DFT results

When the (11-20) surface of hcp Sn (space group P63/mmc) (8.4 Å film) is calculated with hybrid DFT (HSE06), the calculated E_gap is 0.00 eV. As measured, bulk Sn (α) has a band gap of 0.0 eV (0 K, direct). When Mg4La2PtAg (space group Amm2) is calculated with HISS, the calculated E_gap is 0.00 eV. When a (11-20) slab of YAlCO (space group P63mc) (3.4 Å film) is calculated with N12-SX, the calculated E_gap is 2.22 eV. When a (1 0 1) slab of Ca3MgAg2 (space group P4/mmm) (10.4 Å film) is calculated with GAM, the calculated E_gap is 0.00 eV. We ran PBEsol+D3 on CdZn2O3 (space group Cmc21) and found that its calculated E_gap is 0.22 eV. When a (010) film of Y2Ni2Sn (about 11 Å thick) is calculated with hybrid DFT (HSE06), the calculated E_gap is 0.00 eV. We ran hybrid DFT (HSE06) on MgPt2In (space group I4/mmm) and found that its calculated E_gap is 0.00 eV. When Zr3CoGe2 (space group Pnma) is calculated with DFT (PBEsol), the calculated E_gap is 0.00 eV. When the (110) surface of ScPt2Zn (space group P4/mmm) (7.0 Å film) is calculated with hybrid DFT (HSE06), the calculated E_gap is 0.00 eV. We ran SOGGA on In5AlP4Sb2 (space group Cm) and found that its calculated E_gap is 0.00 eV. We ran DFT (r2SCAN) on a (001) film of MoCo2 (about 8 Å thick ({0001} on the underlying hexagonal axes), with Ni for the outermost Co) and found that its calculated E_gap is 0.00 eV. When a (010) film of BaSr2Ga2Si2 (about 12 Å thick (on the ordered crystal's own axes)) is calculated with DFT (PBEsol), the calculated E_gap is 0.00 eV. When Ca2AgN (space group Cmcm) is calculated with HSE12+SOC, the calculated E_gap is 0.00 eV. When a (10-10) slab of Hf3IrAl3Si2 (space group P-62m) (22.7 Å film) is calculated with optB88-vdW, the calculated E_gap is 0.00 eV. When a (1 1 0) slab of NbCo2Cu (space group Fm-3m) (8.2 Å film) is calculated with vdW-DF2, the calculated E_gap is 0.00 eV. When a (1 1 0) slab of HfTaC2 (space group P4/nmm) (9.0 Å film) is calculated with r²SCAN+SOC, the calculated E_gap is 0.00 eV. We ran hybrid DFT (HSE06) on Cs2AsP2 (space group C2/m) and found that its calculated E_gap is 1.29 eV. We ran vdW-DF2 on a (101) film of ScZrSe (about 10 Å thick (on the ordered crystal's own axes)) and found that its calculated E_gap is 0.00 eV. We ran hybrid DFT (HSE06) on ZnSnP2O8 (space group C2/m) and found that its calculated E_gap is 4.69 eV. We ran rev-vdW-DF2 on a (0 1 0) slab of Ta5Sn (space group Cmmm) (20.5 Å film) and found that its calculated E_gap is 0.00 eV. When a (1 0 0) slab of ordered AlP0.8Sb0.2 (space group I-4) (17.7 Å film) is calculated with rev-vdW-DF2, the calculated E_gap is 0.69 eV. We ran HSE12+SOC on MgScHfFe (space group P4mm) and found that its calculated E_gap is 0.00 eV. We ran DFT (PBEsol) on FrLuS2 (space group P63/mmc) and found that its calculated E_gap is 1.79 eV. We ran DFT (PBEsol) on Ga3N2P (space group P31m) (remark: doubtful: the gap is so narrow that the bands may be crossed or inverted) and found that its calculated E_gap is 0.11 eV.